Computed values

We ran LDA on Ge-substituted wurtzite Al0.67Sc0.33N (cation-site fraction 18.8%) with compensating cation vacancies (cation-site fraction 6.25%) (stress-free, one quasi-random Al20Sc16Ge9N48 cell, uniform polarization reversal through the layered hexagonal structure) (remark: not checked against measurements) and found that its barrier height for polarization switching is 85.9 meV per formula unit, its ΔE between final and initial polarization states, E_final − E_initial, with dopants kept on their original sites is 10.1 meV per formula unit and its P_s = ΔP/2 along the c axis is 101.8 μC/cm².